Calculations on CuRu2W (P4/mmm, #123) with PBEsol yield a bulk modulus of 266 GPa.

With PBEsol, we obtain for PdSrTe (I41md, #109) a bulk modulus of 63 GPa.

With PBEsol, we obtain for Cr2Ti3 (R-3m, #166) a bulk modulus of 160 GPa.

Calculations on BiSb3Tl4 (I4/mmm, #139) with r2SCAN+D3(BJ) (remark: doubtful: it relaxed to a cell whose proportions differ from the given one's by over 8%) yield a bulk modulus of 42 GPa.

Calculations on Ga2TeSe (R3m) with rev-vdW-DF2 yield a bulk modulus of 27 GPa.

Calculations on AlGaRu2 (Fm-3m, #225) with PET-OMAD-S (machine-learned potential) yield a bulk modulus of 207 GPa.

With PET-OMAD-S (machine-learned potential), we obtain for CoRuSc2 (Fm-3m, #225) a bulk modulus of 133 GPa.

Calculations on Co2Ir (P-6m2, #187) with r2SCAN (remark: not the ground state; doubtful) yield a bulk modulus of 264 GPa.

Calculations on AgCuLa2 (Fm-3m, #225) with MACE-MPA-0 (machine-learned potential) yield a bulk modulus of 49 GPa.

With HSE06, we obtain for Ag4CuRh (Pmmm, #47) a bulk modulus of 107 GPa.

With r2SCAN, we obtain for Ir2RuW (Cmcm, #63) a bulk modulus of 370 GPa.

With r2SCAN, we obtain for SSc3 (Cmcm, #63) a bulk modulus of 75 GPa.

With LDA, we obtain for AlCTiY2 (P4/mmm, #123) a bulk modulus of 107 GPa.

Calculations on MgLu2N (P63/mmc) with PET-OMat-S (machine-learned potential) yield a bulk modulus of 62 GPa.

With PBEsol, we obtain for MgLaPd2Al (I-4m2) a bulk modulus of 91 GPa.

Calculations on C3Cr2Ta2 (C2/m, #12) with SevenNet-l3i5 (machine-learned potential) yield a bulk modulus of 240 GPa.

With r2SCAN+rVV10, we obtain for Se4WZn (C2/c, #15) a bulk modulus of 31 GPa.

With HISS, we obtain for TiCuAl2 (P4/mmm) a bulk modulus of 126 GPa.

With SevenNet-0 (machine-learned potential), we obtain for BaGa2 (Fd-3m, #227) a bulk modulus of 34 GPa.

With PET-OMat-S (machine-learned potential), we obtain for In2N3Sc (Immm, #71) a bulk modulus of 168 GPa.

With SevenNet-l3i5+D3(BJ) (machine-learned potential), we obtain for Cl5Cs4Tl (I4, #79) a bulk modulus of 12 GPa.

With PET-OMat-S (machine-learned potential), we obtain for As2Li2MgZn (P-4m2, #115) ((1,1) superlattice) a bulk modulus of 51 GPa.

With MACE-MPA-0 (machine-learned potential), we obtain for O5Sc2SeSr3 (P4/mmm, #123) a bulk modulus of 90 GPa.

With PBEsol, we obtain for KRbSe4SrZn2 (Cm, #8) a bulk modulus of 23 GPa.

Calculations on LiAgB2Te4 (I-4) with MACE-MPA-0 (machine-learned potential) (remark: doubtful: it relaxed to a cell whose proportions differ from the given one's by over 8%) yield a bulk modulus of 35 GPa.

Calculations on CaAg2SiS4 (I222) with PET-MAD-S 1.6+D3(BJ) (machine-learned potential) yield a bulk modulus of 53 GPa.

Calculations on Al2Cu2O3S (Cm, #8) with SevenNet-0 (machine-learned potential) yield a bulk modulus of 115 GPa.

With PBEsol, we obtain for O4SiTi (Pmc21, #26) a bulk modulus of 28 GPa.

With PET-OMat-S (machine-learned potential), we obtain for InNi2Pt3 (P4/mmm, #123) a bulk modulus of 186 GPa.

Calculations on Ge2S2SeTe (P3m1, #156) with optB88-vdW yield a bulk modulus of 38 GPa.

Calculations on As2CaSb2Sr (Pm, #6) with PBEsol yield a bulk modulus of 40 GPa.

With HSE06, we obtain for CaAg2InS4 (I-42m) a bulk modulus of 54 GPa.